First-principles data

polar orthorhombic (Pca21) HfO2 with Mg on 3.12% of the cation sites and compensating vacancies on 1.56% of the O sites, (001) film at +1% biaxial strain, one quasi-random Hf31MgO63 cell, uniform polarization reversal through the tetragonal structure | DFT-r2SCAN (remark: not checked against measurements; the tetragonal structure is distorted) | switching barrier: 65.9 meV per formula unit | energy of the reversed state relative to the start, with the dopants left in place: 8.9 meV per formula unit | spontaneous polarization (half the charge switched along c): 44.9 μC/cm²
polar orthorhombic (Pca21) HfO2 with In on 3.12% of the cation sites and Nb on 3.12% of the cation sites, stress-free, one quasi-random Hf30InNbO64 cell, uniform polarization reversal with the polar and spacer layers swapping roles | DFT-r2SCAN (remark: not checked against measurements) | switching barrier: 55.7 meV per formula unit | energy of the reversed state relative to the start, with the dopants left in place: -0.1 meV per formula unit | spontaneous polarization (half the charge switched along c): 51.9 μC/cm²
polar o-HfO<sub>2</sub> co-doped with cation-site La (3.12%) and anion-site F (1.56%), unstressed, one Hf<sub>31</sub>LaO<sub>63</sub>F SQS, +P to −P along the lowest unconstrained path located, 32 f.u. switched | r2SCAN+rVV10 (remark: not checked against measurements) | switching barrier: 60.7 meV per formula unit
polar Pca2₁ phase of Hf<sub>0.5</sub>Zr<sub>0.5</sub>O<sub>2</sub> with 3.12 cat.% Ca and compensating vacancies on 1.56% of O sites, biaxially strained (+1%) (001) film, single Zr<sub>16</sub>Hf<sub>15</sub>CaO<sub>63</sub> SQS, coherent polarization reversal, O-crossing path through Pbcm (cation planes traversed) | DFT-r2SCAN (remark: not checked against measurements) | switching barrier: 167.1 meV per formula unit | energy of the reversed state relative to the start, with the dopants left in place: 0.8 meV per formula unit | spontaneous polarization (half the charge switched along c): 68.4 μC/cm²
wurtzite AlN alloyed with Y at 25% of the cation sites, cell relaxed to zero stress, single Al<sub>36</sub>Y<sub>12</sub>N<sub>48</sub> SQS, all units switched together via the layered hexagonal phase | HSE06 on r2SCAN+rVV10 geometries (remark: not checked against measurements) | switching barrier: 226.5 meV per formula unit
wurtzite AlN with B on 25% of the cation sites, with the dopants filling adjacent basal planes in turn, stress-free, Al36B12N48 cell, lowest unconstrained path found for polarization reversal in 48 formula units | DFT (LDA) (remark: not checked against measurements) | switching barrier: 67.8 meV per formula unit
polar Pca2₁ phase of ZrO<sub>2</sub> with 6.25 cat.% Sc and compensating vacancies on 1.56% of O sites, biaxially strained (+1%) (111) film, single Zr<sub>30</sub>Sc<sub>2</sub>O<sub>63</sub> SQS, coherent polarization reversal, O-crossing path through Pbcm (cation planes traversed) | r2SCAN+rVV10 (remark: not checked against measurements) | switching barrier: 140.8 meV per formula unit | energy of the reversed state relative to the start, with the dopants left in place: -1.0 meV per formula unit | spontaneous polarization (half the charge switched along c): 67.8 μC/cm² | spontaneous polarization (normal to the film): 38.9 μC/cm²
orthorhombic Pca2_1 ZrO<sub>2</sub> doped with Si on 6.25% of the cation sites, with uncompensated vacancies on 1.56% of the O sites, zero stress, single Zr<sub>30</sub>Si<sub>2</sub>O<sub>63</sub> SQS, homogeneous polarization switching via Pbcm, O ions crossing the cation planes | DFT-r2SCAN (remark: not checked against measurements) | switching barrier: 167.0 meV per formula unit | energy of the reversed state relative to the start, with the dopants left in place: 18.0 meV per formula unit | spontaneous polarization (half the charge switched along c): 78.0 μC/cm²
polar orthorhombic (Pca21) ZrO2 with uncompensated vacancies on 3.12% of the O sites, stress-free, Zr32O62 cell, uniform polarization reversal with oxygen crossing the cation planes, through Pbcm | DFT (LDA) (remark: not checked against measurements) | switching barrier: 102.5 meV per formula unit | energy of the reversed state relative to the start, with the dopants left in place: 2.5 meV per formula unit | spontaneous polarization (half the charge switched along c): 63.6 μC/cm²
polar o-HfO<sub>2</sub> co-doped with cation-site Sc (6.25%) and anion-site F (3.12%), no applied stress, one quasirandom Hf<sub>30</sub>Sc<sub>2</sub>O<sub>62</sub>F<sub>2</sub> supercell, single-domain homogeneous reversal by way of the T phase (P4_2/nmc) | DFT-PBEsol (remark: not checked against measurements) | switching barrier: 81.8 meV per formula unit | energy of the reversed state relative to the start, with the dopants left in place: 6.4 meV per formula unit | spontaneous polarization (half the charge switched along c): 51.7 μC/cm²
w-Zn<sub>0.67</sub>Mg<sub>0.33</sub>O containing uncompensated V_O at 2.08% of the O sites, unstressed, one Zn<sub>32</sub>Mg<sub>16</sub>O<sub>47</sub> SQS, +P to −P along the lowest unconstrained path located, 48 f.u. switched | DFT (LDA) (remark: not checked against measurements; its saddle is one of uniform reversal) | switching barrier: 56.0 meV per formula unit
polar orthorhombic ZrO<sub>2</sub> (space group 29) with a cation-site Ti fraction of 6.25%, (001) film biaxially strained by -2%, one Zr<sub>30</sub>Ti<sub>2</sub>O<sub>64</sub> SQS, P reversal in 32 f.u., lowest path found, path unconstrained | DFT-r2SCAN (remark: not checked against measurements; the path passes a structure below both polar states) | switching barrier: 27.9 meV per formula unit